{"formula": "amorphous SiO2 with 4.1 OH per nm²", "case": "Al atom (in C4H10AlO; bonded to O and C, and to O of the surface) of reacted AlMe2(OiPr) (split into C4H10AlO (on O) and CH3 (on Si)), coverage 0.69 per nm²", "xc": "r²SCAN ΔSCF on r²SCAN+rVV10 geometries", "remark": "its lab check passed, but had no case like this; one small patch, and a learned potential made the glass; the surface is metastable, as it has a lower form; its calibration, in a metal, may not carry over; other products may be lower", "Al 2p3/2 XPS peak position on a binding-energy scale zeroed at the adsorbate-free surface's vacuum level and calibrated with one measured line [eV]": 80.29}
{"formula": "the aqueous reaction HF + As(OH)2(OAs(OH)2) → AsF(OH)2 + As(OH)3", "case": "undissociated molecules at 1 mol/L in pure water, no explicit solvent", "xc": "r²SCAN-D4/SMD//B3LYP-D4", "remark": "checked against only a few measurements; the continuum hydrates HF too weakly", "reaction Gibbs energy ΔrG at 25 °C [kJ mol⁻¹]": -43.7}
{"formula": "low-density amorphous structure of InGaZnO4 at 5.24 grams per cubic centimetre", "case": "O vacancy (charge +2)", "xc": "r2SCAN meta-GGA", "remark": "not checked against measurements; a learned potential made the glass; without the cell's charged background, about 0.2 eV higher per unit of positive charge; with the core hole its sign may differ; some sites aren't minima in HSE06; most sites include a lasting rearrangement of the glass", "average over 32 defect sites of the mean initial-state O 1s core-level binding-energy shift of O atoms within 4 Å of the defect, relative to the same atoms without the defect [eV]": 0.20, "ΔBE(O 1s) (initial state, with defect minus without for the same atoms, mean over O at r ≤ 4 Å from the defect, min over 32 sites) [eV]": -0.33, "maximum over 32 defect sites of the mean initial-state O 1s core-level binding-energy shift of O atoms within 4 Å of the defect, relative to the same atoms without the defect [eV]": 0.58}
{"formula": "an adlayer of OH on Si-terminated MnP-type RhSi(011) (axes b < a < c)", "case": "1.58 nm² cell", "xc": "rev-vdW-DF2", "remark": "the surface itself rearranges", "work function at an adsorbate density of 11.4 nm⁻² [eV]": 5.04, "mean net charge per adsorbate from Bader analysis, coverage 11.4 per nm² [e]": -0.75}
{"formula": "cubic C", "sg": "#227", "case": "magnesium at a substitutional site (MgC), charge -1, spin 1/2, about C3v symmetry, nucleus: C with 4 C at 1.52 to 1.55 Å, 2.29 Å from the atom with the most spin, mean of 3 alike", "xc": "r²SCAN on HSE06 geometries", "remark": "in a test radical the isotropic part was over 25% off the all-electron value", "¹³C isotropic hyperfine parameter a_iso [MHz]": 36.4, "¹³C anisotropic hyperfine parameter b (A∥ = a + 2b) [MHz]": 5.67}
{"formula": "polar Pca2₁ phase of ZrO2 with 6.25 cat.% Ti", "case": "stress-free, one quasi-random Zr30Ti2O64 cell", "xc": "r²SCAN+rVV10", "mean Bader charge on Ti atoms [e]": 2.35, "mean Bader charge on Zr atoms [e]": 2.69, "mean Bader charge on O atoms [e]": -1.33}
{"formula": "β-Si3N4", "sg": "P63/m", "case": "interstitial Ti, net spin 2 μB at charge 0 and 1 μB at charge -1, in a metastable form at charge -1", "xc": "HISS", "remark": "one charge is never the lowest (negative U); such values missed their lab check", "E_rel (q = 0, from the q = -1 geometry) [eV]": 0.63, "Huang–Rhys factor S for relaxation in charge state 0 from the geometry of charge state -1": 11, "effective phonon energy ħΩ in charge state 0, along the 0/-1 configuration coordinate [meV]": 48, "E_rel (q = -1, from the q = 0 geometry) [eV]": 0.56, "Huang–Rhys factor S for relaxation in charge state -1 from the geometry of charge state 0": 9.7, "effective phonon energy ħΩ in charge state -1, along the 0/-1 configuration coordinate [meV]": 44}
{"formula": "gaseous CH2CHOH", "case": "10 Pa in 100 Pa of N2", "xc": "unimolecular rate theory on ωB97M(2)//PBE0-D3(BJ)", "remark": "the same calculation in ωB97M-V missed its lab check on main-group rates; faster routes may be missing", "log₁₀ of the overall single-step unimolecular decomposition rate (s⁻¹) at 100 °C": -32.6, "log₁₀ of the overall single-step unimolecular decomposition rate (s⁻¹) at 200 °C": -22.6, "log₁₀ of the overall single-step unimolecular decomposition rate (s⁻¹) at 300 °C": -16.0, "log₁₀ of the overall single-step unimolecular decomposition rate (s⁻¹) at 400 °C": -11.5, "decomposition temperature at a total one-step unimolecular rate of 0.01 s⁻¹ [°C]": 795}
{"formula": "4H-SiC", "case": "sodium-for-silicon substitution (NaSi), on the 2a site with 4 C neighbours at a mean 1.88 Å", "xc": "G₀W₀@r²SCAN + r²SCAN relaxation energies", "remark": "an unsure finite-size correction; the host's gap may be too narrow; not converged with the cell's size; not checked against measurements", "(2-/3-) CTL above the VBM [eV]": 2.33}
{"formula": "amorphous Ta2O5 surface bearing 4.7 OH groups per nm²", "case": "bis(acetylacetonato)dicarbonylruthenium adsorbed, 1.27 nm² cell", "xc": "transition-state theory on r²SCAN+rVV10", "remark": "not checked against measurements; crowded by its periodic images; one patch of a glass that a learned potential made; the slab has a lower form", "Arrhenius desorption activation energy of the intact molecule at 250 °C [eV]": 1.64, "log10 of the pre-exponential factor for molecular desorption in s⁻¹ at 250 °C": 21.3, "log10 k_des (k_des in s⁻¹) for desorption of the intact molecule at 150 °C": 1.8, "log10 k_des (k_des in s⁻¹) for desorption of the intact molecule at 250 °C": 5.5, "log10 k_des (k_des in s⁻¹) for desorption of the intact molecule at 350 °C": 8.0, "log10 k_des (k_des in s⁻¹) for desorption of the intact molecule at 450 °C": 9.9}
{"formula": "orthorhombic Nb5B6", "sg": "#65", "xc": "optB88-vdW//rev-vdW-DF2", "remark": "not checked against measurements", "E_f [eV/atom]": -0.7}
{"formula": "the gas-phase dissociative ionization e⁻ + (CH2SiCl2)2 → C2H3Cl4Si2⁺ (SMILES Cl[Si]1(Cl)[CH][Si](Cl)(Cl)C1) (rearranged) + H + 2 e⁻", "case": "parent molecule: 1,1,3,3-tetrachloro-1,3-disilacyclobutane", "xc": "ωB97M-V//ωB97X-D3(BJ)", "remark": "not checked against measurements", "thermodynamic threshold (T = 0 K) [eV]": 12.62}
{"formula": "neutral Ga atom interacting with a neutral Re atom in vacuum", "case": "lowest electronic state found, relative to the separate atoms", "xc": "scalar-relativistic MP2", "remark": "not checked against measurements", "two-body interaction energy at 0.9 Å separation [eV]": 279.9}
{"formula": "gaseous LaMe2", "case": "name: dimethyllanthanum", "xc": "binary-encounter-Bethe (BEB) theory on Hartree-Fock orbitals with an ωB97M-V threshold", "remark": "not checked against measurements; Hartree-Fock's electronic state may differ from DFT's", "peak electron-impact total ionization cross section (TICS) [Å²]": 13.7, "electron energy at the peak of the ionisation cross section [eV]": 58}
{"formula": "gaseous MnS⁻", "case": "septet, anion of: manganese monosulfide", "xc": "ωB97X-D3(BJ)", "remark": "a ground state's spin is unsure", "internuclear separation R(Mn–S) [angstrom]": 2.160}
{"formula": "Ni-doped monoclinic HfO2 (P21/c) with Ni on 9.38% of cation sites and charge-compensating vacancies on 4.69% of O sites", "case": "stress-free, one quasi-random Hf29Ni3O61 cell", "xc": "HSE06 hybrid DFT", "remark": "not checked against measurements; an electronic state is unsure", "pseudocubic lattice parameter, shortest axis [angstrom]": 5.136, "middle pseudocubic lattice parameter [angstrom]": 5.142, "longest pseudocubic axis [angstrom]": 5.296}